Calculated properties

Formula, Space group, Method, E_form [eV atom⁻¹]
ZrMoN2, P-6m2, GGA-PBEsol, -1.03
monoclinic Ni2PdIrSi4, Pm, PET-OMat-S (machine-learned potential), -0.55